Crystal	Symmetry	Case	Theory	Remark	Result
Y2MoO3(SeO3)3	P-1	Mo-on-Y antisite, site 2i at 0.2 0.18 0.17	HSE06 hybrid DFT	-	ε(3+/2+) − E_v 0.88 eV; E_c − ε(3+/2+) 3.30 eV; ε(2+/+) − E_v 1.18 eV; E_c − ε(2+/+) 3.00 eV; ε(+/0) − E_v 3.10 eV; E_c − ε(+/0) 1.09 eV
Li2C6H4O8S2·2H2O	P-1	Li vacancy, in equilibrium with the phases into which the crystal would decompose	r²SCAN+rVV10 with HSE06 band edges	further charges may be stable	formation energy at the VBM for charge state -1 2.58 eV
TiTa3B4(0 0 1)	Pmm2	terminated by Ta over B, B, Ta and Ta	r2SCAN meta-GGA	-	WF 4.27 eV
HfPdSb	Pnma	dilute Se impurity	r2SCAN meta-GGA	it replaces Sb	ΔH_sol at saturation 1.87 eV; volume change ΔV -5.3 Å³ per solute atom
Sr2ZrO4	Pbam	-	r²SCAN with HSE06 band edges	only lower bounds	Fermi-level limit for hole doping measured upward from the top of the valence band 1.09 eV; n-type doping limit (E_CBM − E_F) 0.19 eV
Bi2Se	P-3m1	-	r²SCAN+rVV10	-	strain ε of the layer when freed from the bulk -1.5 %; d_interlayer (bulk) 24.13 Å; shortest distance between atoms in adjacent layers 3.57 Å
La2MgMoO6(1 -1 1)	P-1	terminated by 2 O over O	r²SCAN+U	-	outward relaxation of surface O atoms relative to the slab center -0.19 Å
C24H18Cu2I2N4O3	C2	H vacancy	HSE06 hybrid DFT	further charges may be stable	ε(0/-) − E_v 1.11 eV; E_c − ε(0/-) 1.27 eV
pyrite-type SnO2	Pa-3	interstitial Li	HSE06 hybrid DFT	-	ε(+/0) − E_v 2.57 eV; E_c − ε(+/0) 0.00 eV
Ba3Lu4O9	R32	Lu-site Zr	DD-RSH-CAM	The perfect crystal gains by a distortion that a defect or a carrier set off in another calculation, so it is probably unstable at 0 K, and these numbers are for the undistorted form	ε(+/0) − E_v 5.16 eV; E_c − ε(+/0) 0.83 eV
BaGa2Ge2O8	P21/c	Ge-site Al, site 4e at 0.06 0.08 0.74	r²SCAN with HSE06 band edges	further charges may be stable	zero-phonon transition energy for electron capture by the q = 0 defect 3.19 eV; d_FC (electron capture, initial charge state 0) 1.27 eV; ⟨ħω⟩ (e⁻ capture, initial q = 0) 59 meV; Huang–Rhys factor S (lower bound, electron capture, q = 0) 21.5; classical energy barrier to non-radiative electron capture by the defect in charge state 0 0.73 eV; luminescence band maximum for radiative capture of an electron by the defect with charge 0 1.92 eV
beta-V2O5	-	vanadium-site Ti, site 2e at 0.2 0.25 0.4	r²SCAN+rVV10 with HSE06 band edges	-	number of unpaired electrons in the +2 charge state 1; number of unpaired electrons in the +1 charge state 0.00; number of unpaired electrons in the -1 charge state 0.00